First-principles data

BiLaO6Zn2 [R-3, no. 148], +5.4% shear strain between [11-20] and [1-100]
functional: HSE06
mean distance to the nearest neighbour: 2.044 Å
shortest distance from La to its first shell of neighbours: 2.406 Å
longest distance from La to its first shell of neighbours: 2.464 Å

infinite-layer LaNiO2, +2.4% uniaxial strain along [001], other dimensions held
functional: r2SCAN
mean distance to the nearest neighbour: 2.136 Å
shortest distance from O to its first shell of neighbours: 1.973 Å
longest distance from O to its first shell of neighbours: 1.973 Å

orthorhombic CKNS, +3% uniaxial strain along [100], other dimensions held
functional: PBEsol
mean distance to the nearest neighbour: 1.737 Å
shortest distance from N to its first shell of neighbours: 1.193 Å
longest distance from N to its first shell of neighbours: 1.193 Å

hexagonal Si2Y, +1.12% shear strain between [1-100] and [11-20]
functional: r2SCAN
mean distance to the nearest neighbour: 2.593 Å
shortest distance from Y to its first shell of neighbours: 3.071 Å
longest distance from Y to its first shell of neighbours: 3.097 Å

15R-SZn, +1.5% uniaxial strain along [0001], other dimensions held
functional: HSE06
mean distance to the nearest neighbour: 2.357 Å
shortest distance from Zn to its first shell of neighbours: 2.356 Å
longest distance from Zn to its first shell of neighbours: 2.373 Å

GeSb2Te4, sheet, +1% uniaxial strain along a shortest lattice vector
functional: PBEsol
mean distance to the nearest neighbour: 2.943 Å
height between the outermost atoms: 10.88 Å
shortest distance from Ge to its first shell of neighbours: 2.789 Å
longest distance from Ge to its first shell of neighbours: 2.802 Å
transverse strain in the plane: -0.233 %

MnFe4Co4Ni [P4mm], on the lattice of MnFe4Pt4Ni
functional: PBEsol
mean distance to the nearest neighbour: 2.603 Å
mean distance from the Co site to its 12 nearest neighbours: 2.635 Å

Cu3In2 [P-3m1, no. 164], on the lattice of Ni3In2
functional: r2SCAN
mean distance to the nearest neighbour: 2.510 Å
mean distance from the Cu site to its first shell of neighbours: 2.597 Å

P2Pb3Se6 [P-3, no. 147], +2% uniaxial strain along [1-100], other dimensions held
functional: HSE06
mean distance to the nearest neighbour: 2.495 Å
shortest distance from P to its first shell of neighbours: 2.266 Å
longest distance from P to its first shell of neighbours: 2.270 Å

ordered In0.75Ga0.25As [I4/mmm, no. 139], +1.6% biaxial strain in the (001) plane, other dimensions held
functional: r2SCAN
mean distance to the nearest neighbour: 2.749 Å
shortest distance from Ga to its first shell of neighbours: 2.648 Å
longest distance from Ga to its first shell of neighbours: 2.853 Å

Nb6V [R-3], +1.5% biaxial strain in the (0001) plane, other dimensions held
functional: r2SCAN
mean distance to the nearest neighbour: 2.816 Å
shortest distance from Nb to its first shell of neighbours: 2.815 Å
longest distance from Nb to its first shell of neighbours: 3.361 Å

NbNi2Al8 [Immm], +4.5% biaxial strain in the (100) plane, other dimensions held
functional: r2SCAN
mean distance to the nearest neighbour: 2.636 Å
shortest distance from Ni to its first shell of neighbours: 2.571 Å
longest distance from Ni to its first shell of neighbours: 2.863 Å

Al3CoMo2 [R-3m, no. 166], on the lattice of Ta2CoAl3
functional: r2SCAN
mean distance to the nearest neighbour: 2.547 Å
mean distance from the Mo site to its 16 nearest neighbours: 2.953 Å

Mo3W4 [R-3m, no. 166], +2.4% biaxial strain in the (0001) plane, other dimensions held
functional: r2SCAN
mean distance to the nearest neighbour: 2.735 Å
shortest distance from Mo to its first shell of neighbours: 2.737 Å
longest distance from Mo to its first shell of neighbours: 2.797 Å

Al3Co4Zn [P4/mmm, no. 123], on the lattice of Co4ZnGa3
functional: r2SCAN
mean distance to the nearest neighbour: 2.444 Å
mean distance from the Al site to its 8 nearest neighbours: 2.453 Å

AlAu3 [I4/mmm, no. 139], on the lattice of Pd3Al
functional: r2SCAN
mean distance to the nearest neighbour: 2.705 Å
mean distance from the Au site to its 12 nearest neighbours: 2.749 Å